Calculated properties

ZrTi2O6 in P1 / r²SCAN+U / magnetic moment per atom: 0.0 μB per atom
O₇SeTe₂ in Pmn2₁ / DFT-HSE06 / calculated bandgap: 4.5 eV
C₂Ti₃ in P3̄m1 / DFT-r2SCAN / bulk modulus K: 166 GPa
Mg₃RhSn in Cmcm, (1 1 0) surface plane / DFT-r2SCAN / surface energy σ: 1.0 J/m²